Simulation summary

With r²SCAN, we obtain for triclinic Be₈Ge₈P₁₅N (space group P1, triclinic) a theoretical density of 3.49 g/cm^3, an energy relative to competing phases of 63 meV/atom and a cohesive energy per atom of 3.98 eV atom⁻¹.

Experimentally, Pb (Fm-3m) has a density of 11.342 g/cm³ (near STP) and a cohesive energy of 2.04 eV per atom (fcc). With r²SCAN, we obtain for face-centered cubic lead a theoretical density of 11.03 g/cm^3, a cohesive energy per atom of 2.82 eV atom⁻¹ and a total density of states (TDOS) at E_F of 0.49 per eV per atom.

With r²SCAN, we obtain for tetragonal Mn₄NiSb₄ (space group I4/m, tetragonal) a theoretical density of 6.84 g/cm^3, an energy relative to competing phases of 115 meV/atom, a cohesive energy per atom of 3.25 eV atom⁻¹ and a total density of states (TDOS) at E_F of 0.48 per eV per atom.

In the lab, Cu3WO6 (Pa-3) shows a density of 6620 kg/m³, or 6.62 g/cm³. With r²SCAN, we obtain for Cu3WO6 (space group Pa-3) a theoretical density of 6.66 g/cm^3, an energy relative to competing phases of 32 meV/atom and a cohesive energy per atom of 5.01 eV atom⁻¹.

With r²SCAN, we obtain for trigonal BaLuHO₂ (space group P3₁, trigonal) a theoretical density of 7.31 g/cm^3, an energy relative to competing phases of 23 meV/atom and a cohesive energy per atom of 5.55 eV atom⁻¹.

In the lab, TiNiSn (F-43m) shows a density of 7.14 g/cm³ (AgAsMg type, powder, X-ray density). With r²SCAN, we obtain for half-Heusler titanium nickel tin (space group F-43m, cubic) a theoretical density of 7.27 g/cm^3, an energy relative to competing phases of -144 meV/atom and a cohesive energy per atom of 4.78 eV atom⁻¹.

Calculations on monoclinic rubidium tungstate (Rb₂WO₄) (space group C2/m, monoclinic) with r²SCAN yield a theoretical density of 4.86 g/cm^3, an energy relative to competing phases of -122 meV/atom and a cohesive energy per atom of 5.34 eV atom⁻¹.

Calculations on IrPt4Cu9Ga2 (space group I4/mmm) with r2SCAN+rVV10 yield a theoretical density of 13.61 g/cm^3, an energy relative to competing phases of 71 meV/atom, a cohesive energy per atom of 4.92 eV atom⁻¹ and a total density of states (TDOS) at E_F of 0.40 per eV per atom.

Calculations on monoclinic Mg₃Pt₃Au₂B (space group C2/m, monoclinic) with r²SCAN yield a theoretical density of 12.49 g/cm^3, an energy relative to competing phases of 107 meV/atom, a cohesive energy per atom of 4.45 eV atom⁻¹ and a total density of states (TDOS) at E_F of 0.28 per eV per atom.

Calculations on monoclinic ZrMo₄C₄ (space group C2/m, monoclinic) with PBE0 yield a theoretical density of 8.20 g/cm^3 and an energy relative to competing phases of 147 meV/atom.

With r²SCAN, we obtain for rhombohedral Ti₄Co₇Si₄ (space group R3m, rhombohedral) a theoretical density of 6.56 g/cm^3, an energy relative to competing phases of 21 meV/atom, a cohesive energy per atom of 5.38 eV atom⁻¹ and a total density of states (TDOS) at E_F of 0.22 per eV per atom.

Calculations on Na6Ga3Al3Te4O24 (space group I-43d) with r²SCAN yield a theoretical density of 4.74 g/cm^3, an energy relative to competing phases of 0 meV/atom and a cohesive energy per atom of 4.55 eV atom⁻¹.

Calculations on monoclinic NaBeAlTe₃ (space group Cc, monoclinic) with r2SCAN+rVV10 yield a theoretical density of 4.15 g/cm^3, an energy relative to competing phases of 56 meV/atom and a cohesive energy per atom of 3.35 eV atom⁻¹.

With r²SCAN, we obtain for orthorhombic NaCu₅S₃ (space group Cmcm, orthorhombic) a theoretical density of 4.82 g/cm^3 and a cohesive energy per atom of 3.68 eV atom⁻¹.

With r²SCAN, we obtain for cubic Ir₃₁Cu (space group Pm-3m, cubic) (no spin) a theoretical density of 22.13 g/cm^3, a cohesive energy per atom of 6.99 eV atom⁻¹ and a total density of states (TDOS) at E_F of 0.748 per eV per atom.

Calculations on trigonal Pt₂Ga₂Al (space group P-3m1, trigonal) with r2SCAN+rVV10 yield a theoretical density of 11.54 g/cm^3, an energy relative to competing phases of 33 meV/atom, a cohesive energy per atom of 5.19 eV atom⁻¹ and a total density of states (TDOS) at E_F of 0.18 per eV per atom.

With r²SCAN, we obtain for rhombohedral Mn₂GaCr₃S₈ (space group R-3m, rhombohedral) a theoretical density of 3.77 g/cm^3, an energy relative to competing phases of 22 meV/atom and a cohesive energy per atom of 4.14 eV atom⁻¹.

With r2SCAN+rVV10, we obtain for orthorhombic Rb₂ClF·2H₂O (space group Pmm2, orthorhombic) a theoretical density of 2.55 g/cm^3 and a cohesive energy per atom of 3.54 eV atom⁻¹.

With r²SCAN, we obtain for orthorhombic AgNb₂O₆ (space group Pbcn, orthorhombic) a theoretical density of 5.82 g/cm^3.

Calculations on tetragonal CuGe₂BP₄ (space group I-4, tetragonal) with r2SCAN+rVV10 yield a theoretical density of 4.24 g/cm^3, an energy relative to competing phases of 76 meV/atom and a cohesive energy per atom of 4.24 eV atom⁻¹.

Measurements on SiS2 (Ibam) find a cohesive energy of 4.21 eV per atom (heats of formation). Measurements on SiS2 (orthorhombic, Ibam) find a density of 2.04 g/cm³. Calculations on tetragonal silicon disulfide with r²SCAN yield a theoretical density of 2.28 g/cm^3, an energy relative to competing phases of 22 meV/atom and a cohesive energy per atom of 4.26 eV atom⁻¹.

Experimentally, TeO2 (P41212) has a cohesive energy of 3.57 eV per atom (heats of formation). Experimentally, TeO2 (phase not stated) has a density of 5.91 g/cm³ (one of two forms listed, form not named). Calculations on cubic tellurium dioxide (TeO₂) (space group Ia-3, cubic) with r²SCAN yield a theoretical density of 5.52 g/cm^3 and a cohesive energy per atom of 3.64 eV atom⁻¹.

With r²SCAN, we obtain for tetragonal HfNbC₂ (space group P4/nmm, tetragonal) a theoretical density of 10.36 g/cm^3, an energy relative to competing phases of 20 meV/atom, a cohesive energy per atom of 7.87 eV atom⁻¹ and a total density of states (TDOS) at E_F of 0.28 per eV per atom.

Calculations on Ge2Ru3O10 (space group P21/c) with r²SCAN yield a theoretical density of 5.43 g/cm^3, an energy relative to competing phases of 222 meV/atom and a cohesive energy per atom of 4.89 eV atom⁻¹.